First-principles data

the bond scission of adsorbed CH3CH2CHCH2 that gives CH3CHCHCH2* and H* on rhodium (100) was studied in rev-vdW-DF2 (remark: not checked against measurements), where its reaction energy E_rxn, non-interacting separate adsorbates equals -0.50 eV.